First-principles data

crystal & case & method & remark & Ti 2p3/2 relative binding energy (substrate line set to zero) [eV] \\
\hline
bare TiN (100) substrate & surface Ti atom (bonded to 5 N, and to O of the adsorbate; 0.1 Å below the adsorbate-free surface's top heavy atom; one of 2 alike) beside intact adsorbed RuCpEt(CO)2, coverage 0.86 per nm² & RPBE ΔSCF on r²SCAN+rVV10 geometries & its lab check passed, but had no case like this & 0.19 \\
hydroxylated anatase TiO$_{2}$(001) surface (4.7 terminal OH/nm²) & surface Ti atom (bonded to 5 O, and to O of the adsorbate; 1.7 Å below the adsorbate-free surface's top heavy atom) beside intact adsorbed MoO2Cl2, coverage 0.78 per nm² & PBEsol ΔSCF on r²SCAN+rVV10 geometries & its lab check passed, but had no case like this; the real surface's full reconstruction is left out; less sure for a transition metal in a compound & 0.16 \\